Calculated properties

SevenNet-0 (machine-learned potential) gives orthorhombic Sr2GdO4(100) in Pbam, orthorhombic (film thickness 9.2 Å) a γ_surf of 0.99 J/m^2. HSE06 predicts that tetragonal Zr2Co2Al(100) in P4/mbm, tetragonal (film thickness 10.3 Å) (remark: doubtful: it includes the strain energy of another functional's geometry) has a γ_surf of 2.05 J/m^2. PET-MAD-S 1.6 (machine-learned potential) gives the (001) surface of Ag3In in Pmmn (5.1 Å film) a γ_surf of 0.74 J/m^2. MACE-MPA-0 (machine-learned potential) predicts that trigonal AgCu2(11-20) in P3112, trigonal (film thickness 8.4 Å) has a γ_surf of 1.09 J/m^2. LDA predicts that the (010) surface of Cs2BaSn2S4 in C2/m (6.2 Å film) (remark: doubtful: it includes the strain energy of another functional's geometry) has a γ_surf of 0.40 J/m^2. LDA predicts that orthorhombic InGeI3(110) in Cmcm, orthorhombic (film thickness 4.1 Å) (remark: doubtful: it includes the strain energy of another functional's geometry) has a γ_surf of 0.31 J/m^2. r2SCAN+SOC gives tetragonal MgZr2Ir3(110) in P4/mmm, tetragonal (film thickness 9.3 Å) a γ_surf of 1.59 J/m^2. r2SCAN gives monoclinic OsBiSe(010) in P21/c, monoclinic (film thickness 6.4 Å) a γ_surf of 0.94 J/m^2. PBEsol gives monoclinic barium titanate(001) in C2/m, monoclinic (film thickness 6.0 Å) a γ_surf of 0.77 J/m^2. r2SCAN gives tetragonal SrMg2Ir2(100) in I4/mmm, tetragonal (film thickness 13.1 Å) a γ_surf of 1.29 J/m^2. r2SCAN gives tetragonal Hf2VPt(110) in P4/mmm, tetragonal (film thickness 6.9 Å) a γ_surf of 1.72 J/m^2. HSE06 gives monoclinic Pd4AgSn(100) in C2/m, monoclinic (film thickness 16.8 Å) (remark: doubtful: it includes the strain energy of another functional's geometry) a γ_surf of 1.30 J/m^2. PBEsol gives the (11-20) surface of TlNiGaF6 in P312 (5.2 Å film) a γ_surf of 0.42 J/m^2. N12 predicts that the (101) surface of Zr2TaGe2 in P4/mbm (9.9 Å film) (remark: doubtful: it includes the strain energy of another functional's geometry) has a γ_surf of 2.49 J/m^2. BLYP+D3(BJ) gives orthorhombic silver selenate(001) in Fddd, orthorhombic (film thickness 15.7 Å) (remark: doubtful: it includes the strain energy of another functional's geometry) a γ_surf of 0.69 J/m^2. SevenNet-0 (machine-learned potential) predicts that B8 aluminum phosphide(11-20) (film thickness 8.9 Å) has a γ_surf of 0.68 J/m^2.